With HSE, we obtain for trigonal Ga2Rh4O9 in P-3c1 a calculated E_gap of 2.89 eV.
With r²SCAN, we obtain for hexagonal LiTiB4 in P6/mmm (spin-orbit: if heavy) a ρ(300 K) for 8 nm × 8 nm wire (r2SCAN, SOC-corrected where applicable) of 21.7 μΩ-cm.
Calculations on cubic BiRhTe in P213 (temperature: 600, bands: hse06, carriers: electrons, doping: 19) with phonons at Γ and the response to a field (r2SCAN) yield a static relative permittivity supplied to AMSET of 41.4 and an effective POP energy of 20 meV.
With r2SCAN with the coupling to phonons, we obtain for rhombohedral Nb2B2C in R-3m an electronic specific heat coefficient γ calculated with r2SCAN of 10.49 mJ/(mol K²).
With HSE, we obtain for Sc2In8O11 in I4/m a calculated E_gap of 2.46 eV.
With r2SCAN+U, we obtain for hexagonal CsCoMn2O6 in P63/mcm a volume per atom of 14.9 Å^3/atom.
Calculations on Nd10Bi5O11 in I4/m with r2SCAN+rVV10, from the Fermi surface yield a mean plasma energy ħω_p of 1.74 eV.
Calculations on orthorhombic indium nitride in Pbca (gap: G0W0, wavelength: 193, period: 100, width: 30, height: 150) with Meep, on r2SCAN with the gap of G₀W₀@r2SCAN yield an ER of the wire-grid polarizer (WGP) at 193 nm of 30.8 dB and a TM transmittance of the wire-grid polarizer at 193 nm of 29 %.